- Li7AuN2 in Cmmm: r2SCAN energy of formation -0.45 eV per atom
- C21H21ClSn in R3: r²SCAN+rVV10 distance to the next valence band 0.00 eV
- CsC3N3Se3 in C2/c: r²SCAN+rVV10 electrons per atom (filled shells, Se 4p) 3.9, band centre from the valence band top (filled shells, Se 4p) -2.68 eV
- Hg2PaF6 in P-31m: r2SCAN states at the Fermi level per eV per atom of its element (Hg 5d) 0.009, states at the Fermi level per eV per atom of its element (Pa 6d) 0.005, states at the Fermi level per eV per atom of its element (Pa 5f) 0.007, states at the Fermi level per eV per atom of its element (F 2p) 0.008